First-principles data

Task: estimate the r²SCAN result for SrPtAu [Imma].
Answer: free-carrier plasma frequency 3.52 eV, RMS Fermi velocity 6.47 ×10⁵ m/s, resistivity–mean free path product (ρλ) 27.0 ×10⁻¹⁶ Ω m², lowest free-carrier plasma energy 3.29 eV, plasma frequency along the direction where it is highest 3.72 eV and ρ_0λ along the best axis 25.0 ×10⁻¹⁶ Ω m²

Task: estimate the r²SCAN result for ordered VW0.8Mo0.2 [P4/mmm].
Answer: bare conduction-electron plasma energy E_p 7.37 eV, minimum unscreened plasma energy over polarizations 6.91 eV, lowest-energy plasmon 11.85 eV, solar absorptance α_s (opaque) 35 %, luminous transmittance of a 10 nm thick film 17 % and spectral width of the hyperbolic regime 0.00 eV

Q: What does r²SCAN give for ZnPdLaSi2 [I-4m2]?
A: The ε″ (interband, 0.5 eV) is 0.86, the ε″ (interband, 0.75 eV) is 21, the ε″ (interband, 1 eV) is 31, the ε″ (interband, 1.25 eV) is 24, the ε″ (interband, 1.5 eV) is 21 and the ε″ (interband, 2 eV) is 16.

Q: What does r²SCAN give for CaAu3Ga4 [P4/mmm]?
A: The D(E_F) with spin-orbit interaction is 0.34 per eV per atom.

Task: estimate the r²SCAN result for RbH2PO4·H2O [P21/c].
Answer: hole effective mass m_h* at 15° to the [10−1] axis 28 m_0

Q: What does r²SCAN give for Al4PtGd2Ge2 [I4/mmm]?
A: The average net Bader charge per Gd atom is 1.33 e, the average net Bader charge per Pt atom is -4.87 e, the average net Bader charge per Al atom is 1.62 e and the average net Bader charge per Ge atom is -2.13 e.

Task: estimate the r2SCAN shifted to the HSE06 gap result for ZnCu2SiSe3S [Cm].
Answer: long-wavelength index of refraction 2.67, high-frequency dielectric constant ε_∞ 7.15, refractive index at a wavelength of 589 nm 2.95, Δn (long-wavelength limit) 0.109, birefringence at 589 nm 0.217 and direct absorption onset at α = 1 μm⁻¹ 1.86 eV

Task: estimate the r²SCAN result for Ca4SiAs [P4/mmm].
Answer: mean Bader atomic volume of calcium 16.8 Å^3, mean Bader atomic volume of silicon 57.6 Å^3 and mean Bader atomic volume of arsenic 51.0 Å^3

Task: estimate the r²SCAN result for Sc4Mg5Co2 [P2/m].
Answer: free-carrier plasma frequency 2.42 eV, RMS Fermi velocity 2.57 ×10⁵ m/s, resistivity–mean free path product (ρλ) 24.4 ×10⁻¹⁶ Ω m², lowest free-carrier plasma energy 1.94 eV, plasma frequency along the direction where it is highest 2.86 eV and ρ_0λ along the best axis 18.3 ×10⁻¹⁶ Ω m²

Task: estimate the r²SCAN result for ZnCuV [I4mm].
Answer: volume per atom 13.1 Å³ per atom

Task: estimate the r²SCAN result for InCuPd2Sc4 [R-3m].
Answer: volume per atom 18.8 Å³ per atom

Task: estimate the HSE result for VTlFr2F6 [R-3m].
Answer: largest absolute integrated magnetization in any V atomic sphere 1.56 Bohr magnetons

Q: What does r²SCAN give for Sn2Pt9Fe [P4/mmm]?
A: The tin 5p occupation number per atom is 2.5 and the band center ε_5p − E_F of occupied Sn states is -5.39 eV.

Task: estimate the r²SCAN result for Ba6Co2ON6 [R-3].
Answer: total magnetic moment per atom 0.40 μB/atom

Task: estimate the r²SCAN result for SnGaMg2La [I4mm].
Answer: spectral width of the hyperbolic regime 0.00 eV and average interband contribution to Im(ε) in the 800–2500 nm range 27

Task: estimate the r2SCAN+rVV10 result for C8H24Cl2N4 [P21/c].
Answer: energy offset between the first and second valence bands 0.00 eV